First-principles data

Task: estimate the RPBE//r2SCAN+rVV10 result for the reaction 1/2 Cl2(g) → Cl(surface) on RuAl(110) + 12.0 Cl/nm² (adsorbed on the bare surface) (periodic surface cell, 1.00 nm² in area) (remark: r2SCAN+rVV10 missed its lab check; a rebuilt layer, which a real surface needn't reach; r2SCAN+rVV10's magnetism here may be an artefact).
Answer: mean reaction energy (from zero up to this coverage) -1.46 eV and mean reaction energy (from 8.0 per nm² up to this coverage) -1.00 eV

Q: What does optB88-vdW//r2SCAN+rVV10 give for the reaction WF6 → WF5* + F* at a full inhibitor layer of acetic acid (bound by AcOH + OH* → C2H3O2* + H2O; 3.4 per nm²), less one molecule per cell, on OH-terminated amorphous SiO2 (4.1 OH nm⁻²) (1.45 nm² of surface per supercell) (remark: not checked against measurements; one patch of a glass that a learned potential made; the slab has a lower form)?
A: The transition-state energy (relative to the separated reactants) is 0.87 eV, the activation barrier (from the adsorbed state) is 1.39 eV, the shift of the transition-state energy by the inhibitor (inhibited less uninhibited surface, each at its best site) is 0.48 eV and the reaction energy (from the separated reactants to the adsorbed products) is -0.16 eV.

Task: estimate the r2SCAN-D4/SMD//B3LYP-D4 result for the scission of the Si-N bond of Si(NHSiH3)3-NH2 (a Si3N4 model cluster) by H2F3⁻ in aqueous solution (extra explicit waters: 3, etchant: 1 M, mechanism: associative) (remark: this method missed its lab check; ωB97M-V's Si-N barriers are far below those from measured etch rates).
Answer: Gibbs energy barrier at 25 °C (largest rise from the reactants or any minimum reached first) 28.2 kJ/mol and log10 of the Eyring rate per bond in s⁻¹ (25 °C, 1 mol/L of etchant) 7.9

Q: What does r2SCAN+rVV10 give for a short-circuited SrRuO3/PbTiO3/SrRuO3 (001) capacitor with a tetragonal P4mm film and SrO-terminated electrodes (17 cation planes thick, ending in TiO2, cubic perovskite SrRuO3 strained to fit the film, abrupt single-domain model, planes counted from the interface that the polarization points away from) (remark: not checked against measurements)?
A: The density of states at the Fermi level in cation plane 1 is 0.011 per eV per cation, the density of states at the Fermi level in cation plane 2 is 0.0019 per eV per cation, the density of states at the Fermi level in cation plane 3 is 0.00020 per eV per cation, the density of states at the Fermi level in cation plane 4 is 6e-05 per eV per cation, the density of states at the Fermi level in cation plane 5 is 1.1e-05 per eV per cation and the density of states at the Fermi level in cation plane 6 is 1.5e-06 per eV per cation.

Task: estimate the LAK + Boltzmann transport with a constant relaxation time result for Nb5N6 [P6_3/mcm] (r²SCAN geometry) (remark: the same calculation in r2SCAN missed its lab check on Hall coefficients for a constant mean free path; a component's sign depends on the scattering that is assumed).
Answer: ordinary weak-field Hall coefficient at 295 K (negative if electron-like) (field along a) -7.23 ×10⁻¹⁰ m³/C, ordinary weak-field Hall coefficient at 295 K (negative if electron-like) (field along c) -1.31 ×10⁻¹⁰ m³/C and ordinary weak-field Hall coefficient at 295 K (negative if electron-like) (averaged over directions) -5.26 ×10⁻¹⁰ m³/C

Task: estimate the rev-vdW-DF2 result for an ordered monolayer of the carboxylic acid C3H6O2 (R-COOH → RCOO* + H*, R = ethyl, H* on a surface anion) on HfO2(001) (monoclinic, clean surface) (packing density 2.53 molecules/nm², 2 per supercell) (remark: not checked against measurements; includes a rearrangement of the surface).
Answer: reaction energy per molecule (from the uncoated surface and the gas, negative if favourable) -2.79 eV and reaction energy per area (from the uncoated surface and the gas, negative if favourable) -7.0 eV/nm²

Task: estimate the optB88-vdW//r2SCAN+rVV10 result for bis(ethylbenzene)molybdenum adsorbed on a full inhibitor layer of aniline (bound by aniline + OH* → C6H6N* + H2O; 4.5 per nm²), less one molecule per cell, on OH-terminated amorphous Al2O3 (7.2 OH nm⁻²) (1.11 nm² of surface per supercell) (remark: not checked against measurements; one patch of a glass that a learned potential made; the slab has a lower form).
Answer: molecular adsorption energy (negative if bound) -1.17 eV

Task: estimate the r2SCAN+rVV10 result for one Mn atom on free-standing monolayer 1T-HfSe2 with one Se vacancy in the upper face (remark: not checked against measurements).
Answer: barrier to pass through the sheet from where it lands (from above) 1.51 eV and barrier to pass through the sheet from where it lands (from below) 1.40 eV